Computed values

At the DFT-PBE level, NaCrTeS4 (P2/m, no. 10) shows a lattice parameter along the a axis of 6.418 Å, a b-axis length of 3.695 Å, a cell parameter along the c axis of 7.271 Å, a ρ_calc of 3.285 g/cm3, a mean nearest-neighbour distance of 2.530 Å and a conventional-cell β of 104.1 degrees. At the PBE+D3(BJ) level, tetragonal bismuth oxychloride shows an isotropic shear modulus μ (Hill approximation) of 30.70 GPa, an E_VRH of 78.45 GPa, an elastic stiffness constant C11 of 133.3 GPa, an elastic stiffness constant C12 of 68.63 GPa and an elastic stiffness constant C13 of 37.35 GPa. Measurements on TiC (fcc, Fm-3m) find a density of 4.93 g/cm³. At the DFT-PBEsol level, titanium carbide (P6_3mc, no. 186) shows a ρ_calc of 4.319 g/cm3, a mean nearest-neighbour distance of 2.022 Å, a lattice parameter along the a axis of 3.527 Å, a cell parameter along the c axis of 8.548 Å and an avg. NN distance at the Ti site (4 neighbors) of 2.065 Å. When Mg0.5Zn0.5O (alloy) is measured, the band gap is 4.5 eV (film). At the HSE06@PBE level, MgZnO2 (P3m1, no. 156) (under uniaxial strain of +1.6% in the [0001] direction, other dimensions fixed) shows a computed Eg of 3.23 eV. According to WC, ScAl3C3 (P6_3/mmc, no. 194) (+1% [0001] uniaxial strain) (remark: doubtful: the gap is so narrow that the bands may be crossed or inverted) has a computed Eg of 0.04 eV. At the DFT (LDA) level, a sheet of cadmium bromide shows an IP of 7.23 eV. At the DFT-PBE level, ZrTaSi2 (Pmm2) shows a mean atomic volume of 17.0 Å³ per atom. According to RPBE, TiSi2NbC4 (P3m1, no. 156) has a computed Eg of 0.00 eV.